crystal, symmetry, system, theory, remark, result
Ni3PdCo3, #107, -, DFT (PBEsol), -, a 2.517 Å; cell parameter along the c axis 24.46 Å
NbCl3I, #12, "Se_Cl defect (2-fold site), 1 out of 18", rVV10, -, a 12.59 Å; b-axis length 7.275 Å; cell parameter along the c axis 8.096 Å; mean distance between the dopant and its 2 nearest neighbours 2.510 Å; relative change in volume per atom 0.336 %
AgNCO, #148, "P_N defect, 1 out of 6", HSE06 hybrid DFT, -, a 16.36 Å; cell parameter along the c axis 5.825 Å; mean distance between the dopant and its 2 nearest neighbours 1.545 Å; relative change in volume per atom 4.868 %
BaSi2, #166, "As_Si defect (site 2 of 2), 1 out of 16", r2SCAN meta-GGA, -, a 4.041 Å; cell parameter along the c axis 33.87 Å; mean distance between the dopant and its 3 nearest neighbours 2.518 Å; relative change in volume per atom 0.511 %
Co3Ir3MoW, #187, -, DFT (PBEsol), -, a 5.345 Å; cell parameter along the c axis 4.176 Å
La2MgSiO6, #148, "Sb_Si defect, 1 out of 4", r2SCAN meta-GGA, -, a 5.468 Å; cell parameter along the c axis 13.32 Å; mean distance between the dopant and its 6 nearest neighbours 1.945 Å; relative change in volume per atom 3.920 %
Pb3MgS4, #166, -, r2SCAN meta-GGA, -, a 4.071 Å; cell parameter along the c axis 40.72 Å
BiSeBr, -, sheet, HSE06 hybrid DFT, -, a 4.151 Å; vertical distance between the top and bottom atoms 3.412 Å
GaAgPdPt, #99, -, r2SCAN meta-GGA, -, a 2.914 Å; cell parameter along the c axis 7.202 Å
HMnCl3, P-1, -, r2SCAN+rVV10, not the ground state, a 3.643 Å; b-axis length 7.054 Å; cell parameter along the c axis 8.644 Å
Co2Hf3Si4, C2/m, -, r2SCAN meta-GGA, -, a 9.821 Å; b-axis length 3.853 Å; cell parameter along the c axis 7.425 Å
elpasolite Cs2NaLaCl6, Fm-3m, "Ca substituting for Na, 1 in 4", r2SCAN meta-GGA, -, a 11.01 Å; mean distance between the dopant and its 6 nearest neighbours 2.694 Å; relative change in volume per atom 0.872 %
GaPt6Y, #123, -, r2SCAN meta-GGA, -, a 4.039 Å; cell parameter along the c axis 7.886 Å
CuPt2Mo, #123, -, r2SCAN meta-GGA, -, a 2.766 Å; cell parameter along the c axis 7.474 Å
SnCuLa3S7, #173, "Se_S defect (site 3 of 3), 1 out of 28", r2SCAN meta-GGA, -, a 10.36 Å; cell parameter along the c axis 6.131 Å; mean distance between the dopant and the closest atom 2.371 Å; relative change in volume per atom 0.390 %
Bi2NiTi6, #157, -, r2SCAN meta-GGA, -, a 7.341 Å; cell parameter along the c axis 3.524 Å